With DFT-r2SCAN, we obtain for an O atom (bonded to 2 In and 1 Ga at 1.93 to 2.16 Å) in amorphous In-Ga oxide (In:Ga = 1:2) (defect-free, quenched sample 6) (remark: such values missed their lab check; a learned potential made the glass) a ¹⁷O quadrupolar coupling constant C_Q of 3.55 MHz and an EFG asymmetry parameter η of 0.20.

Calculations on the point defect F_{i} in ordered Mg0.5Zn0.5Se (P-4m2) (ordered alloy) with r2SCAN+rVV10 with HSE06 band edges (remark: a lower state may be missing) yield a highest stable charge state of 1 e and a lower end of the stable charge-state range of -1 e.

Calculations on CoCp2 adsorbed on bare wurtzite ZnO(10-10) (adsorbed without dissociation, 0.75/nm²) with r2SCAN+rVV10 (remark: the gap nearly closes, so it's sensitive to the cell and method) yield a deformation energy of the substrate of 0.21 eV, a deformation energy of the adsorbate of 0.07 eV, an interaction energy between the deformed adsorbate and the deformed surface of -1.58 eV and a ΔE_c,nl on adsorption (nonlocal dispersion term) of -0.46 eV.

Calculations on TiAl (titanium aluminide) (P4/mmm) (L1₀, in-plane biaxial tension on (110) with ε_xx = ε_yy and σ_zz = 0, z normal to the plane) with RPBE yield an in-plane Cauchy stress (σ_1 + σ_2)/2 under 0.8% biaxial strain of 1.61 GPa, an in-plane Cauchy stress (σ_1 + σ_2)/2 under 2% biaxial strain of 3.94 GPa and an in-plane Cauchy stress (σ_1 + σ_2)/2 under 4% biaxial strain of 7.49 GPa.

With DFT-r2SCAN, we obtain for Ni on Al's site in α-Al2O3 (R-3c) (net spin 2 μB at charge -1 and 1 μB at charge -2) a total mass-weighted distortion ΔQ (-1/-2) of 2.62 amu^½ Å and a largest atom displacement on changing charge state, -1/-2 of 0.29 Å.

Calculations on a silicon vacancy near the interface of SiO2 with the two polar faces of 4H-SiC in model 4 (in 4H-SiC at a depth of 1.3 Å from its C-face (000-1) interface with SiO2 (no. 2), 4 C in the site's first shell) with DFT-HSE06 (remark: one site in one model; the defect moves or rebonds away from this site; this method missed its lab check) yield an A_iso(C-13) at the site of maximum spin density, q = +1 of 114.9 MHz.

With LAK with a full core hole on r2SCAN geometries, we obtain for an O atom (neighbours Zn at 1.93 Å (which has 4 O), Zn at 1.94 Å (3 O), Zn at 1.98 Å (4 O), In at 2.34 Å (6 O)) in melt-quenched amorphous InGaZnO4 (quench rate 270 K/ps) (pristine, quenched model 6, 1 eV broadening, energies calibrated against the measured ZnO peak) (remark: such values missed their lab check; a learned potential made the glass) an O K-edge onset energy (σ = 0.25 Mb) of 531.84 eV, a center of mass of the O K-edge XAS spectrum between 528 and 548 eV of 538.58 eV, an energy of the 1st of 5 peaks in the oxygen K-edge X-ray absorption spectrum of 534.7 eV, an energy of the 2nd of 5 peaks in the O K-edge XANES of 536.8 eV, an energy position of peak 3 of 5 in the O K-edge absorption spectrum of 541.0 eV and an O K-edge XAS peak position (4th of 5 peaks) of 542.8 eV.

With DD-PBE0 on HSE06 geometries, we obtain for Zn_{Ga}–Zn_{Ga} in 3C-gallium(III) phosphide (charge -1, spin 1/2, about C2v symmetry, nucleus: P with 2 Ga at 2.32 Å and 2 Zn at 2.39 Å, with the most spin) (remark: probably depends on the cell's size) a N↑ − N↓ in the atom's Voronoi cell of 0.186 electrons.

With DFT-HSE06, we obtain for wurtzite Al0.67Sc0.33N with 8.33% of the anions replaced by As (no applied stress, one SQS realization with cell contents Al32Sc16N44As4) (remark: not checked against measurements) a cell parameter a of 3.323 Å and a unit-cell edge c of 5.128 Å.

Calculations on an O atom (bonded to 2 Ga and 1 Zn; 3.16 Å from the defect) at an O vacancy (charge 0; the missing O was bonded to 2 Ga and 1 Zn; nearest metals Ga at 1.0 Å, Ga at 2.0 Å, Zn at 2.4 Å, Zn at 3.1 Å and Zn at 3.6 Å) in amorphous InGaZnO_x (In/Ga/Zn molar ratio 1/3/6) with DFT-r2SCAN (remark: not checked against measurements; a learned potential made the glass; with the core hole its sign may differ) yield an O 1s BE shift (initial state only) vs. mean O BE of the defect-free film of 0.00 eV and an O 1s binding energy shift without final-state effects, relative to the same atom in the absence of the defect of -0.18 eV.

Calculations on titanium diffusion along the CSL heterointerface of Cu(111) and Ru(0001) (13:12 interface supercell, azimuthal rotation 16.1°, misfit strain of -2.7% and -2.7% taken up by Ru) with DFT-PBEsol (remark: the same calculation in r2SCAN missed its lab check; an idealized interface) yield an E_segr vs the solute in its ground-state site in bulk Cu (<0 = bound) of -0.90 eV.

Calculations on an O atom (bonded to 3 Ga; 2.92 Å from the defect) at interstitial H (charge -1; as H on metal; nearest metals Ga at 1.5 Å, Ga at 2.7 Å, Ga at 2.9 Å, In at 3.2 Å and Ga at 3.3 Å) in amorphous In-Ga oxide (In:Ga = 1:5) with LAK on r2SCAN geometries (remark: such values missed their lab check; a learned potential made the glass; usually not the lowest form at this charge; includes a lasting rearrangement of the glass) yield a ¹⁷O quadrupolar coupling constant C_Q of 6.64 MHz.